DFT results

Q: What does ωB97X-D3(BJ) give for the transition state of the gas-phase protolysis Ir(acac)(CO)2 + CH3SH → Ir(CH3S)(CO)2 + Hacac (singlet path; Hacac: acetylacetone (enol), acac: acetylacetonate)?
A: The Ir-O distance (breaking bond) is 2.05 Å, the Ir-O Mayer bond order (breaking bond) is 0.39, the H-S distance (breaking bond) is 1.57 Å, the H-S Mayer bond order (breaking bond) is 0.61, the Ir-S distance (forming bond) is 2.39 Å and the Ir-S Mayer bond order (forming bond) is 0.64.